Simulation summary

W2Se3S, two-dimensional crystal, strained +1% along both in-plane axes
functional: GFN1-xTB (tight binding)
CBM effective mass: 0.43 mₑ

PbBi2TiO6 [R3], +1% biaxial strain in the (0001) plane
functional: LDA
remark: doubtful
CBM effective mass: 0.85 mₑ

Na2PdC2 [P-3m1], 5 GPa
functional: PBEsol
CBM effective mass: 0.19 mₑ

GaY2N3 [P3m1]
functional: WC
CBM effective mass: 0.20 mₑ

α-MgH2 [P42/mnm]
functional: GLLB-SC
CBM effective mass: 0.58 mₑ

CdMgTe2 [P3m1]
functional: PBE+D3(BJ)
CBM effective mass: 0.12 mₑ

TiGe3O8 [Immm]
functional: PBEsol
remark: doubtful
CBM effective mass: 1.18 mₑ

KYZr2O6 [Amm2]
functional: r2SCAN
CBM effective mass: 1.14 mₑ

BVO4 [I-4], +1.6% [110] uniaxial strain, lateral dimensions fixed
functional: r2SCAN
CBM effective mass: 2.64 mₑ

θ-Al2O3 [C2/m], +2% uniaxial strain along [001], other dimensions held
functional: PBE
CBM effective mass: 0.37 mₑ

ZrHfO4 [I-4m2], -1.5% isotropic strain within the (001) plane
functional: PBEsol
CBM effective mass: 0.66 mₑ

Pb4Zr2Sb2O13 [Imm2], -3.6% [100] uniaxial strain, lateral dimensions fixed
functional: r2SCAN
CBM effective mass: 0.35 mₑ

beta-CdH2O2
functional: r²SCAN+rVV10
CBM effective mass: 0.33 mₑ

HgZnS2 [Cm], +3% [010] uniaxial strain, lateral dimensions fixed
functional: LDA
CBM effective mass: 0.08 mₑ

ferroelectric LiNbO3 [R3c], -0.75% isotropic strain within the (0001) plane
functional: SCAN
remark: doubtful
CBM effective mass: 1.10 mₑ

YLuTa2O8 [P2], +2.4% biaxial strain in the (010) plane
functional: SCAN
CBM effective mass: 1.89 mₑ

Mg3Ga2N4 [C2/c]
functional: PBE
CBM effective mass: 0.17 mₑ

Sc3In2GaN6 [C2/m]
functional: PBE
CBM effective mass: 0.24 mₑ

Cd5SeTe4 [I-4], [110] axis strained uniaxially by +3%
functional: LDA
CBM effective mass: 0.04 mₑ

Ta3VO10 [Pm], 15 GPa
functional: optB88-vdW+U
remark: doubtful
CBM effective mass: 1.57 mₑ

BaPbHf2O6 [P4/mmm]
functional: PW91
remark: doubtful
CBM effective mass: 0.84 mₑ

ScGa2AlO6 [R3], [0001] axis strained uniaxially by -1.2%
functional: GLLB-SC
CBM effective mass: 0.42 mₑ

zinc-blende AlP, +1.6% isotropic strain within the (110) plane
functional: PBE
remark: doubtful
CBM effective mass: 0.34 mₑ

Ge4SSe2Te [Pm], +1% isotropic strain within the (001) plane
functional: r²SCAN+rVV10
remark: doubtful
CBM effective mass: 0.27 mₑ